First-principles data

Task: estimate the rev-vdW-DF2 result for the reaction MoCp2Cl2* + O* → Mo(cyclo[CCHCHCHCH])CpCl2* + OH* on Mo(110) (remark: this method puts whole depositions too far uphill).
Answer: energy change of the surface reaction, each species adsorbed on its own -2.70 eV

Task: estimate the HSE06 ΔSCF result for an O atom (bonded to 2 Si at 1.61 to 1.68 Å with an angle of 131°; 3.1 Å from the defect's centre; 1.5 Å into the amorphous SiO2 from the interface) at a Si dangling bond (backed by three Si, a centre of the Pb family) (charge -1; 0.7 Å into the Si from the interface) in a stack of SiO2 on Si(001) under 1.5% biaxial compression (remark: atoms' shifts narrowly missed their lab check; one small model of the interface).
Answer: O 1s chemical shift relative to the same atom in the absence of the defect -0.69 eV

Q: What does DFT (PBEsol) give for Ga,Ta-codoped polar orthorhombic Hf0.5Zr0.5O2 (Pca2₁) with 12.5% Ga and 12.5% Ta on the cation sites (stress-free, one SQS (Hf12Zr12Ga4Ta4O64), homogeneous switching, polar layers become spacers and spacers become polar) (remark: not checked against measurements)?
A: The ΔE between final and initial polarization states, E_final − E_initial, with dopants kept on their original sites is 11.7 meV per formula unit and the P_sp (half the switching charge along c) is 44.2 μC/cm2.

Q: What does B2GP-PLYP-D3(BJ)//ωB97X-D3(BJ) give for the gas-phase dissociation TaCl4(NEt2) → TaCl4 + NEt2 (remark: not checked against measurements)?
A: The BDE(0 K) is 3.56 eV.

Task: estimate the transition-state theory on HSE06-D3(BJ)//r²SCAN+rVV10 result for the reaction [C2H3O2]* + HfCp(NMe2)3 → NMe2* + [C2H3O2]Hf(C5H5)(NMe2)2 (HfCp(NMe2)3 = (cyclopentadienyl)tris(dimethylamido)hafnium) at a full inhibitor layer of acetic acid (bound by AcOH + OH* → C2H3O2* + H2O; 3.4 per nm²) on amorphous SiO2 with 4.1 OH per nm² (1.45 nm² cell, gas at 10 Pa) (remark: not checked against measurements; an unconfirmed saddle; one patch of a glass that a learned potential made; the slab has a lower form; with estimated vibrations).
Answer: log10 k_fwd (k_fwd in s⁻¹, adsorbed reactant) at 250 °C -1.5

Task: estimate the HSE06 ΔSCF result for a Si atom (bonded to 3 O at 1.66 to 1.67 Å; 1.7 Å from the defect's centre; 3.7 Å into the amorphous SiO2 from the interface) at an O vacancy (charge -1; spin moment 1 μB; 2.7 Å into the amorphous SiO2 from the interface) in a stack of SiO2 on Si3N4 (remark: atoms' shifts narrowly missed their lab check; one small model of the interface; the mean of any spin-split line; the frozen core made Si's shifts 12% too large in test molecules; includes this model's interface dipole).
Answer: Si 2p BE shift (reference: mean peak position inside the amorphous Si3N4, defect absent) -1.93 eV

Task: estimate the HSE06 hybrid DFT result for Sn_Sb in rhombohedral antimony tritelluride (R-3m, no. 166) (chemical potentials referenced to the elemental phases) (remark: an unsure finite-size correction; not checked against measurements).
Answer: ΔH_f (E_F = E_VBM + E_g/2) -0.47 eV, equilibrium charge state for a mid-gap Fermi level -1 e and charge-state -1 formation energy (E_F at the VB maximum) -0.25 eV

Q: What does PBE0-D3(BJ) on r²SCAN+rVV10 geometries give for the reaction Si-N + H2O → Si-OH + H-N of one molecule with one Si-N bond in amorphous Si46N32C26H28 (SiCN:H, [H] = 21 at.%) (a single typical 1.79 Å bond between the attacked Si (bound to 4 N) and the leaving N (bound to 3 Si, angles to the bond 115° and 124°)) (remark: barely checked against measurements; the glass is a bond-switching model; other bonds change too; this glass's gap and easiest reactions may be those of defects; probably about 0.2 eV too low, to judge by coupled cluster on molecules; includes the molecule's move from another atom, where it may react more easily)?
A: The activation energy relative to the molecule's lowest-energy state next to the bond is 1.52 eV.

Task: estimate the r²SCAN on r²SCAN+rVV10 geometries result for an N atom (bonded to 2 C, and to Si of the surface) of intact adsorbed pyridine on pristine p(2×2)-reconstructed Si(100) with buckled dimers (θ = 0.85 nm⁻²).
Answer: ground-state q_Bader(N) -1.55 e

Task: estimate the r2SCAN meta-GGA result for a Ga atom (neighbours O at 1.78, 1.85, 1.86 and 1.88 Å; nearest metal Ga at 3.05 Å; 2.3 Å from the defect) at an O vacancy holding two H (charge +1; as unbonded H and H on metal; the missing O was bonded to 3 Ga; nearest metals Ga at 1.7 Å, Ga at 2.1 Å, Ga at 2.5 Å, Ga at 3.0 Å and Ga at 3.4 Å) in amorphous ternary oxide containing gallium and zinc in a mole ratio of 5 to 1 (remark: a learned potential made the glass; this form is never the stable one in HSE06).
Answer: spin-up minus spin-down s-electron count in the atomic PAW sphere -0.006 electrons, p-orbital spin population in the atom's PAW sphere -0.006 electrons and atomic d spin population ρ_d within the PAW radius 0.006 electrons

Task: estimate the r²SCAN+rVV10 result for the reaction Mo(NtBu)2(NMe2)2 → Mo(NtBu)2(NMe2)* + NMe2* (Mo(NtBu)2(NMe2)2 = bis(tert-butylimido)bis(dimethylamido)molybdenum) at a full inhibitor layer of acetylacetone (enol) (bound by Hacac → C5H7O2* + ½ H2; 2.7 per nm²), less one molecule per cell, on clean W(110) surface (1.48 nm² of surface per supercell) (remark: not checked against measurements; its electronic state is in doubt).
Answer: ΔE‡ relative to the separated reactants 0.12 eV, activation barrier from the adsorbed state 0.99 eV and inhibitor-induced shift in transition-state energy (inhibited minus uninhibited surface, each at its best site) 5.56 eV

Task: estimate the HSE06 hybrid DFT result for the N_O–Li_i pair in monoclinic hafnium dioxide (P21/c, no. 14) (ground-state configuration in each charge state) (remark: the pair may not be bound; not checked against measurements).
Answer: lowest diagonal component of the elastic dipole tensor in its principal axes, for charge state +2 and a Fermi level at the valence band edge (positive if it swells the crystal) 2.6 eV, middle eigenvalue of the elastic dipole tensor, charge state +2, E_F at the valence band maximum (positive for lattice expansion) 10.9 eV and largest principal value of the elastic dipole tensor in charge state +2 with the Fermi level at the VBM (positive for lattice expansion) 12.4 eV

Task: estimate the PBE0-D3(BJ)//ωB97X-D3(BJ) result for the gas-phase dissociative electron attachment e⁻ + SeCl(NHMe) → SeCl + NHMe⁻ (remark: not checked against measurements).
Answer: 0 K thermochemical threshold energy 2.18 eV

Task: estimate the rev-vdW-DF2 result for the band of the rock of SiH3 bonded to Si (2 modes per cell) at the reacting site after the step Si2H6(g) → Si2H5* + H* (at neighbouring atoms of two dimers in one row (bare Ge and bare Ge)) on bare Ge(001) slab with the (2×1) reconstruction (computational cell 2.6 nm² in area) (remark: the product may have lower forms).
Answer: harmonic band position averaged over modes with intensities as weights 483 cm-1

Task: estimate the PBEsol (partly with r²SCAN force constants) + T-matrix and Boltzmann transport result for Al on Ge's site in rutile GeO2 (P42/mnm) (charge -1, no free-carrier scattering, 1e20 defects/cm³, averaged over directions) (remark: the same calculation in r2SCAN missed its lab check on dopants that give free carriers; the defect's scattering is probably a little low).
Answer: κ_L (300 K, boundary MFP 20 nm) 13.0 W/(m K), κ_L (300 K, boundary MFP 100 nm) 23.1 W/(m K) and κ_L (300 K, boundary MFP 1000 nm) 34.6 W/(m K)

Q: What does r²SCAN+rVV10 give for layered hexagonal (held flat) Zn0.67Mg0.33O with Y on 4.17% of the cation sites and compensating vacancies on 2.08% of the cation sites (stress-free, one quasi-random Zn29Mg16Y2O48 cell)?
A: The average AIM (Bader) charge of Zn is 1.30 e, the average AIM (Bader) charge of Mg is 1.74 e, the average AIM (Bader) charge of Y is 2.16 e and the average AIM (Bader) charge of O is -1.46 e.

Q: What does B2GP-PLYP-D3(BJ)//ωB97X-D3(BJ) give for gaseous SiMe3(StBu) (name: (tert-butanethiolato)trimethylsilane) (remark: not checked against measurements)?
A: The IP_vert is 8.38 eV, the adiabatic ionisation energy is 8.07 eV, the EA (adiabatic, anion made up of loosely associated fragments) is 0.04 eV and the anion VDE (anion is a weakly bound complex of fragments) is 3.04 eV.

Task: estimate the harmonic transition-state theory on rev-vdW-DF2 result for Ti(NH3)Br(a) → Ti(NH3)(a) + Br(a) on TiN(100)-N/Ti (remark: this method missed its lab check on barriers).
Answer: log10 k_f(200 °C) in s⁻¹ 1.8, log10 k_f(300 °C) in s⁻¹ 3.9 and log10 k_f(400 °C) in s⁻¹ 5.4

Task: estimate the PBEsol ΔSCF on r²SCAN+rVV10 geometries result for a surface Al atom (bonded to 6 Ru and 2 Al, and to F of the adsorbate; 0.1 Å above the adsorbate-free surface's top heavy atom; one of 2 alike) beside intact adsorbed MoF6 on bare RuAl(110) (coverage 1.00 per nm²) (remark: its lab check passed, but had no case like this; partly dissociated, with a bond stretched by over 18%; its calibration, in a metal, may not carry over; at best metastable, as a reacted form is lower).
Answer: binding energy E_b of the aluminum 2p3/2 level with respect to the Fermi energy after calibration to one experimental line 72.41 eV

Task: estimate the r²SCAN+rVV10 result for tetragonal (P42/nmc) HfO2 with Sc on 6.25% of the cation sites, compensating vacancies on 1.56% of the O sites and uncompensated vacancies on 3.12% of the O sites (stress-free, one quasi-random Hf30Sc2O61 cell) (remark: the tetragonal cell is distorted, and is tetragonal only on average).
Answer: mass per unit volume 10.136 g cm⁻³ and effective frequency of the polar phonons 267 cm-1

Task: estimate the DFT-LDA result for monoclinic P21/c Hf0.5Zr0.5O2 with 6.25% cation-site La doping and 1.56% of O sites vacant for charge compensation (σ = 0, single SQS configuration, Hf15Zr15La2O63) (remark: not checked against measurements).
Answer: average ion-clamped dielectric constant ε_∞ 5.13

Q: What does r2SCAN meta-GGA give for an O atom (bonded to 2 In and 1 Ga at 1.84 to 2.21 Å) in a-InGaZnO4 (cooling rate 270 K/ps) (undefected host, quenched structure no. 2) (remark: such values missed their lab check; a learned potential made the glass)?
A: The ¹⁷O quadrupole coupling constant (C_Q) is 3.29 MHz and the η_Q is 0.57.

Task: estimate the B2GP-PLYP-D3(BJ)//ωB97X-D3(BJ) result for gaseous Ca(OH)2 (name: dihydroxocalcium) (remark: not checked against measurements).
Answer: IP_vert 9.67 eV, adiabatic ionisation energy 8.97 eV, adiabatic electron affinity (AEA) 0.35 eV and vertical photodetachment energy of the anion 0.49 eV

Q: What does PBEsol ΔSCF on r²SCAN+rVV10 geometries give for an O atom (in CH3O3S; bonded to S, and to La of the surface; accepting an H bond from O) of the adsorbed product of the step OH* + MeSO3H → O3SMe* + H2O on hydroxyl-terminated hexagonal La2O3(0001) with a surface OH density of 10.0 nm⁻² (θ = 0.83 nm⁻²) (remark: not checked against measurements; one of several forms of this termination; the surface is metastable, as it has a lower form; the product may have lower forms; a little less sure, as it converged slowly)?
A: The O 1s XPS chemical shift from O bound to S in gas-phase methanesulfonic acid (MSA) is -2.34 eV.